First-principles data

Crystal & Space group & Case & Method & Remark & Tr(κ_ph)/3 at 300 K from the phonon Boltzmann equation at the r2SCAN+U level [W m-1 K-1] & Lattice thermal conductivity along the least conductive direction at 300 K (BTE, r2SCAN+U) [W m-1 K-1] \\
\hline
Dy2MnTcO6 & P21/c & temperature: 300 & Boltzmann equation in r2SCAN+U & without scattering by spins & 2.83 & 2.67 \\